As measured, Al2Te3 (hexagonal, P63mc) has a band gap of 2.3 eV. When aluminium telluride [#146] is calculated with r2SCAN+rVV10, the calculated VBM–CBM gap is 1.07 eV.
We ran DFT (r2SCAN) on CaTi2Pd9 [P4/mmm] and found that its D(EF) is 0.45 per eV per atom.